According to HSE06, the neutral Cu vacancy (V_{Cu}) in CuCoNiS₄ (copper cobalt nickel sulfide) (Imma, #74) (28-atom simulation cell) has a density of states within about 0.4 eV of the Fermi level of 0.175 states/eV per atom.

At the r2SCAN+SOC level, Hf substituting for Zr (3-fold site) in Zr3C2Sn (P63/mmc) (1 in 18) shows a density of states within about 0.4 eV of the Fermi level of 0.263 states/eV per atom.

According to BEEF-vdW, Ag$_{2}$CuGa$_{2}$ (I4mm) has a density of states within about 0.4 eV of the Fermi level of 0.312 states/eV per atom.

According to r²SCAN, Al$_{3}$Ru$_{2}$ (I4/mmm) has a density of states within about 0.4 eV of the Fermi level of 0.293 states/eV per atom.

According to PBEsol, the Sb$_{Sn}$ defect (site 1 of 2) in AuBa$_{2}$Sn$_{3}$ (Fmmm) (1-in-12 replacement) has a density of states within about 0.4 eV of the Fermi level of 0.414 states/eV per atom.

At the r²SCAN level, the Bi$_{Pt}$ defect in L12 Cu$_{3}$Pt (1-in-8 replacement) shows a density of states within about 0.4 eV of the Fermi level of 0.305 states/eV per atom.

According to PBEsol, Sc4GeTe3 (Cmmm) has a density of states within about 0.4 eV of the Fermi level of 0.482 states/eV per atom.

According to r²SCAN, the Si$_{Ga}$ defect in GaTaV$_{2}$ (P4/mmm) (1-in-8 replacement) has a density of states within about 0.4 eV of the Fermi level of 0.795 states/eV per atom.